DFT results

Within LDA, a substitutional Ge impurity at the P site (Ge_P) in Al2NP (#156) (1-in-9 replacement) (remark: doubtful: it includes the strain energy of another functional's geometry) is found to have a substitution energy of 2.16 eV. A substitutional Mg impurity at the Al site (Mg_Al) (site 3 of 3) in AlGaAs2 (#156) (1-in-9 replacement) was studied in PBE (remark: doubtful: it includes the strain energy of another functional's geometry), where its substitution energy equals 0.69 eV. Within PBE, a substitutional Sn impurity at the Al site (Sn_Al) (site 7 of 7) in Os4Al13 (#2) (1-in-26 replacement) is found to have a substitution energy of 1.78 eV. A substitutional Cu impurity at the Mg site (Cu_Mg) (site 2 of 2) in Mg3CdO4 (#115) (1-in-12 replacement) was studied in MACE-MPA-0 (machine-learned potential), where its substitution energy equals 4.53 eV.